DFT results

LAK gives N_i^× in Ge5N8Zr (R-3m) (28-atom supercell) a M_tot per cell of 1 μ_B and a largest atomic spin magnetic moment of 0.374 μ_B.
r²SCAN gives V_N^× in N2OTi2 (Cmc21) (30-atom supercell) a M_tot per cell of 1 μ_B and a largest atomic spin magnetic moment of 0.132 μ_B.
WC gives Na substituting for Ba in cubic BaCl2 (Fm-3m) (1 in 8) (remark: doubtful) a M_tot per cell of 0.366 μ_B and a largest atomic spin magnetic moment of 0.036 μ_B.
PBE gives V_Sb^× (next to 3 Al and 1 Ga) in Al2GaSb3 (P3m1) (24-atom supercell) (remark: doubtful) a M_tot per cell of 0.195 μ_B and a largest atomic spin magnetic moment of 0.011 μ_B.
LDA predicts that Hg_Al in aluminium orthovanadate (I-4m2) (site fraction 1/5) (remark: doubtful) has a M_tot per cell of 0.145 μ_B and a largest atomic spin magnetic moment of 0.014 μ_B.
r²SCAN gives V_O^× (site 2 of 2) in monoclinic Li2MnO3 (36-atom supercell) a M_tot per cell of 0.000 μ_B and a largest atomic spin magnetic moment of 2.916 μ_B.
PBE predicts that P_Ni^× in nickel hexathiohypodiphosphate (C2/m) (30-atom supercell) (remark: doubtful: the moment doesn't fit the electron count, so bands are partly filled on this k-mesh) has a M_tot per cell of 1.321 μ_B and a largest atomic spin magnetic moment of 1.046 μ_B.
LDA predicts that a neutral Zn vacancy in CdZnS2 (P3m1) (36-atom cell) (remark: doubtful: the moment doesn't fit the electron count, so bands are partly filled on this k-mesh) has a M_tot per cell of 0.822 μ_B and a largest atomic spin magnetic moment of 0.160 μ_B.